Q: What does PBEsol on HSE06 geometries give for the Mg–Ta complex ($\mathrm{Mg_{Hf}}$–$\mathrm{Ta_{Hf}}$) in polar orthorhombic HfO$_{2}$ [Pca2$_{1}$] (charge 0, spin 1/2, about C1 symmetry, nucleus: Hf with 7 O at 2.02 to 2.26 Å, 2.24 Å from the atom with the most spin) (remark: this charge is never the stable one; the electron may be partly the host's own; the isotropic part lacks core polarization)?
A: The isotropic component of the ¹⁷⁷Hf hyperfine tensor is -12.2 MHz and the dipolar ¹⁷⁷Hf hyperfine coupling constant T (A∥ = a$_{iso}$ + 2T) is 0.02 MHz.